| formula | space group | theory | result |
|---|---|---|---|
| trigonal potassium thallium titanium fluoride (KTlTiF<sub>6</sub>) | P312, #149 | DFT-HSE06 | theoretical least direct gap 5.36 eV; theoretical band gap with spin-orbit coupling 5.26 eV; theoretical least direct gap with spin-orbit coupling 5.35 eV |
| Cd4SeF6 | R-3m | DFT-HSE06 | theoretical least direct gap 1.29 eV; theoretical band gap with spin-orbit coupling 1.14 eV; theoretical least direct gap with spin-orbit coupling 1.14 eV |
| trigonal lithium silver osmium bromide (LiAgOsBr<sub>6</sub>) | P-31c, #163 | DFT-HSE06 | theoretical least direct gap 1.20 eV |
| TlCuNpTe3 | Cmcm | DFT-HSE06 | theoretical least direct gap 1.29 eV |